Computed values

| formula | symmetry | system | theory | remark | result |
|---|---|---|---|---|---|
| InGa3Al4P8 | R3m | - | MACE-MPA-0 (machine-learned potential) | - | E_f -0.49 eV atom⁻¹ |
| Ba2LuFeO6 | Fm-3m | - | LAK | not the ground state; doubtful | directional harmonic mean hole mass ⟨1/mh*⟩⁻¹ 1.708 m0 |
| rock-salt HfC | Fm-3m | +1% uniaxial strain along [110] | r2SCAN | - | atomic volume 12.6 Å³/atom |
| NbV2SiC4 | #156 | - | mBEEF | - | theoretical VBM–CBM gap 0.00 eV |
| WC-type RuB | - | - | PBEsol+DMFT | - | largest long-lived d-shell local moment in the paramagnetic state 0.071 Bohr magnetons; maximum instantaneous local moment of a d shell 1.507 Bohr magnetons; effective mass enhancement 1.123 |
| Sr2Y2AgAuSe2Te4 | Amm2 | - | HSE06 | - | atomic volume 28.8 Å³/atom |
| In7Sb2 (indium antimonide) | #162 | - | r2SCAN | - | E_f 0.07 eV atom⁻¹ |
| GaAlB2N4 | #160 | (0001) plane strained biaxially by +1% | PBEsol | - | lowest zone-center optical phonon frequency (negative if imaginary) 123.4 cm-1; orientation-averaged phonon thermal conductivity at 300 K 17.60 W/(m·K); lattice thermal conductivity perpendicular to the c axis at 300 K 19.80 W/(m·K); Tr(κL)/3 at 300 K with zero isotopic mass variance 17.99 W/(m·K) |
| GaB2N2P | #119 | - | PBEsol on HSE06 bands+SOC | - | direction-averaged μe at 300 K 196.7 cm²/(V s); ab-plane electron mobility μe at T = 300 K 286.8 cm²/(V s); c-axis electron mobility μn (300 K) 16.34 cm²/(V s); electron mobility (strain-plane average, 300 K) 151.6 cm²/(V s); out-of-plane electron mobility at 300 K under in-plane strain 286.8 cm²/(V s); direction-averaged hole drift mobility at 300 K 196.2 cm²/(V s) |
| Ag-Sn compound AgSn2 | #166 | - | r2SCAN | - | calculated density 7.471 g cm⁻³; average distance from each atom to its closest neighbor 2.937 Å; lattice parameter a 4.584 Å; unit-cell edge length c 12.65 Å; average Ag-site bond length (8 nearest neighbors) 2.939 Å |
| AgZn2BO4 | #121 | - | HSE12 | - | theoretical smallest valence-to-conduction band gap at the same k-point 3.644 eV; directional harmonic mean hole mass ⟨1/mh*⟩⁻¹ 1.312 m0 |
| WPt2 | Immm | +3% biaxial strain in the (001) plane | HSE06 | without LO-TO splitting | maximum zone-center phonon frequency (no LO-TO splitting) 193 cm-1 |